Computed values

Task: estimate the r2SCAN on r2SCAN+rVV10 geometries result for a surface Si atom (bonded to F and 2 Si, and to F of the adsorbate; 1.5 Å below the adsorbate-free surface's top heavy atom) beside reacted ClF3 (split into Cl (on Si) and 3 × F (on Si)) on silicon (100) surface in the 2×1 reconstruction with one fluorine atom bonded to each dimer atom (coverage = 0.85/nm2) (remark: other products may be lower).
Answer: Bader effective charge of silicon in the ground state 1.56 e and atoms-in-molecules (AIM) charge on Si with the core vacancy present and its charge counted 0.93 e